Computed values

| Crystal | Case | Method | Remark | Molecular adsorption energy (negative if bound) [eV] |
|---|---|---|---|---|
| amorphous SiO2 film surface with an areal OH density of 4.1/nm² | MoF6 adsorbed on a full inhibitor layer of bis(dimethylamino)dimethylsilane (bound by SiMe2(NMe2)2 + H* → SiC4H12N* + C2H7N; 2.1 per nm²), 1.45 nm² surface unit cell | HSE06-D3(BJ)//r2SCAN+rVV10 | not checked against measurements; its electronic state is in doubt; one patch of a glass that a learned potential made; the slab has a lower form | -0.51 |